Calculations on trigonal RuRhCo8 in P3m1 (under uniaxial strain of +2% in the [11-20] direction) with DFT-PBE yield a V/N of 11.7 Å³/atom.
With DFT-PBEsol, we obtain for HfZr2Ti2N5 in R3m (+0.75% biaxial strain in the (0001) plane) (remark: doubtful) a strain energy per atom of 1.820 meV/atom.
Calculations on a free-standing 2D crystal of BiSbSeTe2 with DFT-PBE (remark: without LO-TO splitting) yield a highest phonon wavenumber at q = 0 (without LO–TO splitting) of 170 1/cm.
Calculations on CuPt-ordered In0.5Ga0.5Sb (biaxially strained by +2.4% in the (0001) plane, cell otherwise fixed) with DFT-PBE yield a min. optical phonon freq. at Γ (imag. as negative) of 38.31 1/cm.